DFT results

Q: What does rev-vdW-DF2 give for germylene in #96 (+3.38% shear, axes [100] and [001])?
A: The energy relative to the unstrained cell is 0.456 meV/atom and the shear stress is 0.341 GPa.

Q: What does PET-OMat-S+D3(BJ) (machine-learned potential) give for Zn2SeTe in #156 (-1.2% uniaxial strain parallel to [0001])?
A: The energy relative to the unstrained cell is 1.095 meV/atom and the uniaxial stress, positive in tension is -1.130 GPa.